Calculated properties

## (101)-oriented intermetallic PdAuAl4 surface in P4/mmm, #123, 3.4 Å thick
DFT (r2SCAN) results
remark: doubtful
average DOS within approximately ±0.2 eV of the Fermi level: 0.374 states/eV per atom

## Zr3TiIn3Se8 in R-3m
DFT-PBEsol results
average DOS within approximately ±0.4 eV of the Fermi level: 0.533 states/eV per atom

## palladium nickel boride (PdNi2B) in Cmcm, #63, (001) slab, 13.3 Å thick
DFT (r2SCAN) results
vacuum work function: 4.2 eV

## (110)-oriented intermetallic V3Ag2 surface in I4/mmm, #139, 8.5 Å thick
DFT (r2SCAN) results
vacuum work function: 4.4 eV

## intermetallic Mg2Rh in I4/mcm, #140, Cd_Mg, site fraction 1/16
PET-MAD-S 1.6 (machine-learned potential) results
substitutional energy: 0.3 eV

## (10-10)-oriented intermetallic Nb5Mo4 surface in P-3m1, #164, 7.8 Å thick
DFT (r2SCAN) results
average DOS within approximately ±0.2 eV of the Fermi level: 0.872 states/eV per atom

## Ga6SbAs5 in P31m, #157, Ga_i (q = 0), cell size N_atoms = 36
DFT (LDA) results
calculated energy gap between occupied and unoccupied states: 0.000 eV

## stannite-type copper manganese tin selenide, Pb_Sn, site fraction 1/4
r2SCAN+rVV10 results
remark: doubtful: it includes the strain energy of another functional's geometry
substitutional energy: 0.5 eV

## (110)-oriented intermetallic Ta5Mn4Rh surface in P4/mmm, #123, 8.5 Å thick
hybrid DFT (HSE06) results
remark: doubtful: it includes the strain energy of another functional's geometry
specific surface energy: 3.1 J/m²

## Sc4FeCo3 in I4/mmm, Rh substituting for Co (site 1 of 2), 1 in 12
DFT-PBEsol results
substitutional energy: -1.2 eV

## intermetallic Ta5VPt2 in P-4m2, #115
DFT-PBEsol results
average DOS within approximately ±0.4 eV of the Fermi level: 1.032 states/eV per atom
DOS spin polarization near E_F: 5.19 %
maximum local spin moment: 0.488 μ_B

## In4Te2SeS in R3m, #160, P_Te (site 2 of 2), site fraction 1/8
r2SCAN+D3(BJ) results
substitutional energy: 1.3 eV

## intermetallic Pt4Sn in Imma, #74
hybrid DFT (HSE06) results
calculated band-gap energy: 0.0 eV

## K2CdGeSe3S in Cm, #8
PET-OMat-S (machine-learned potential) results
isotropic aggregate V_S: 1.613 km/s
Debye temperature Θ_D from the average sound velocity: 175.5 K

## GdCuCd in P-62m, (10-10) surface, 19.2 Å film
HSE03 results
calculated band-gap energy: 0.0 eV

## cobalt zirconium silicide (Co2ZrSi2) in I4/mmm, #139, Mo_Co, site fraction 1/10
DFT (r2SCAN) results
lattice parameter a: 3.757 angstrom
cell parameter along the c axis: 9.690 angstrom
average nearest-neighbor distance at the 4-coordinate dopant site: 2.375 angstrom
ΔV_atom/V_atom: 3.011 %